Computed values

Crystal, Space group, System, Method, Remark, Result, experiment
alpha-tin(II) oxide, "P4/nmm, tetragonal", -2% isotropic strain within the (001) plane, LDA, -, "electronic density of states near the Fermi level (within about 0.2 eV) 0.087 states/eV per atom; E_strain 8.468 meV atom⁻¹; average in-plane normal stress (+ tensile, − compressive) -4.006 GPa", -
CSi4Sn3, "Pm, monoclinic", -, PBEsol, -, electronic density of states near the Fermi level (within about 0.2 eV) 0.204 states/eV per atom, -
fcc copper, -, -, revPBE, -, electronic density of states near the Fermi level (within about 0.2 eV) 0.299 states/eV per atom; Fermi velocity averaged over the Fermi surface 11.19 10⁵ m/s; Voigt–Reuss–Hill shear modulus 52.45 GPa; Hill Young's modulus EH 139.3 GPa; C11 169.6 GPa; C12 117.3 GPa, "shear modulus 46 GPa (99.90% pure), Young's modulus 124 GPa (wire), C11 168.4 GPa (single crystal, 300 K, adiabatic), C12 121.4 GPa (A1, single crystal, 298 K, adiabatic)"
Cu-In-Sn compound CuIn2Sn2, "C2/c, monoclinic", -4.5% axial strain along [010] at fixed cross-section, PBEsol, "doubtful: the k-mesh, or the interpolation on it, may be too coarse", electronic density of states near the Fermi level (within about 0.2 eV) 0.425 states/eV per atom, -
AgInSe2 (AISe), "R-3m, rhombohedral", -, PBEsol, -, electronic density of states near the Fermi level (within about 0.2 eV) 0.364 states/eV per atom; Fermi velocity averaged over the Fermi surface 4.677 10⁵ m/s; relative energy vs. the I-42d polymorph 45.59 meV atom⁻¹, -
FeAl2B6, C2/m, -, r2SCAN, -, electronic density of states near the Fermi level (within about 0.2 eV) 0.163 states/eV per atom; near-EF spin polarization -4.76 %; maximum local spin moment 2.502 Bohr magnetons, -
Cu3Au-type Au3Pd, -, -, PBE+SOC, doubtful, electronic density of states near the Fermi level (within about 0.2 eV) 0.336 states/eV per atom, -
Ta-W compound TaW2, "I4/mmm, tetragonal", keeping the TaNi2 lattice, PBE, -, electronic density of states near the Fermi level (within about 0.2 eV) 0.479 states/eV per atom; Fermi velocity averaged over the Fermi surface 7.889 10⁵ m/s; intraband plasma frequency ωp (isotropic average) 9.289 eV; in-plane Drude plasma frequency 9.234 eV; intraband plasma frequency ωp (E ∥ c) 9.399 eV; ρ0λ averaged over transport directions 6.199 10⁻¹⁶ Ω m², -
Bi3Ga2In2Sb, "Pm, monoclinic", -, PBEsol, "doubtful: the k-mesh, or the interpolation on it, may be too coarse", electronic density of states near the Fermi level (within about 0.2 eV) 0.253 states/eV per atom, -
Cu-Al compound CuAl, "Fd-3m, cubic", -, revPBE, -, electronic density of states near the Fermi level (within about 0.2 eV) 0.421 states/eV per atom; Fermi velocity averaged over the Fermi surface 8.742 10⁵ m/s, -
Co-Pd compound CoPd, "P-6m2, hexagonal", keeping the CoCu lattice, PBEsol, -, electronic density of states near the Fermi level (within about 0.2 eV) 0.867 states/eV per atom; Fermi velocity averaged over the Fermi surface 4.077 10⁵ m/s; near-EF spin polarization -61.00 %; maximum local spin moment 1.737 Bohr magnetons, "unstrained CoPd (phase not stated): ordered moment 1.97 μB (for Co, neutron diffraction)"
TiVSi4 (titanium vanadium silicide), "Amm2, orthorhombic", +2.4% isotropic strain within the (001) plane, PBE, -, electronic density of states near the Fermi level (within about 0.2 eV) 0.523 states/eV per atom, -
orthorhombic copper germanium selenide, -, +1% isotropic strain within the (001) plane, MS2, -, electronic density of states near the Fermi level (within about 0.2 eV) 0.140 states/eV per atom, -
Al2AsGa2N3, "Pm, monoclinic", -2% strain applied along the [100] axis, PBE, -, electronic density of states near the Fermi level (within about 0.2 eV) 0.040 states/eV per atom, -
hcp iridium, "P63/mmc, hexagonal", +2% isotropic strain within the (0001) plane, AM05+SOC, -, electronic density of states near the Fermi level (within about 0.2 eV) 1.285 states/eV per atom, -
Co4HfTiGe4 (cobalt hafnium titanium germanide), "Cmmm, orthorhombic", -, PBE, -, electronic density of states near the Fermi level (within about 0.2 eV) 0.684 states/eV per atom; Voigt–Reuss–Hill shear modulus 65.28 GPa; Hill Young's modulus EH 172.1 GPa; Poisson's ratio (Voigt–Reuss–Hill average) 0.318; isotropic aggregate VP 5.309 km/s; transverse sound velocity vt of the polycrystalline aggregate 2.742 km/s, -
MnFePtNi, P4mm, -, revTPSS, -, electronic density of states near the Fermi level (within about 0.2 eV) 0.637 states/eV per atom; Fermi velocity averaged over the Fermi surface 4.123 10⁵ m/s; near-EF spin polarization -43.95 %; maximum local spin moment 3.541 Bohr magnetons, -
hexagonal nickel monotelluride, -, -, PBEsol, -, electronic density of states near the Fermi level (within about 0.2 eV) 0.599 states/eV per atom; Fermi velocity averaged over the Fermi surface 4.936 10⁵ m/s, -
CoFPSn, "P4/mmm, tetragonal", -, LDA+U, -, electronic density of states near the Fermi level (within about 0.2 eV) 0.207 states/eV per atom; Fermi velocity averaged over the Fermi surface 8.931 10⁵ m/s; near-EF spin polarization -33.95 %; maximum local spin moment 1.909 Bohr magnetons, -
Mn-Fe-Ni compound MnFeNi6, "P4/mmm, tetragonal", +1.6% isotropic strain within the (001) plane, WC, -, electronic density of states near the Fermi level (within about 0.2 eV) 0.735 states/eV per atom; near-EF spin polarization -40.65 %; maximum local spin moment 3.297 Bohr magnetons, -
ZrTi2Nb2N5, R3m, +1.5% shear strain between [0001] and [1-100], PBE, -, electronic density of states near the Fermi level (within about 0.2 eV) 0.398 states/eV per atom; E_strain 1.476 meV atom⁻¹; stress in shear 2.982 GPa, -
hcp La, P63/mmc, -, PBE, -, electronic density of states near the Fermi level (within about 0.2 eV) 1.852 states/eV per atom; Fermi velocity averaged over the Fermi surface 3.127 10⁵ m/s, -
cubic Laves phase Al2La, Fd-3m, -, r2SCAN, -, electronic density of states near the Fermi level (within about 0.2 eV) 0.582 states/eV per atom, -
Ti2W2IrCu3, I4mm, -, r2SCAN, -, electronic density of states near the Fermi level (within about 0.2 eV) 0.682 states/eV per atom, -